DFT results

BaHfSe2S in P4/mmm; r2SCAN+rVV10; shortest Hf–S bond length: 2.47 Å; shortest Hf–Se bond length: 2.61 Å; shortest Ba–Se bond length: 3.59 Å